Calculated properties

At the HSE06 level, ordered Hf0.5Ti0.5Ta0.5Nb1.5O4N2 (P21, no. 4) shows a magnetization M of 0.00 Bohr magnetons per atom. At the r2SCAN level, ScSbO4 (P2/c) shows a magnetization M of 0.00 Bohr magnetons per atom.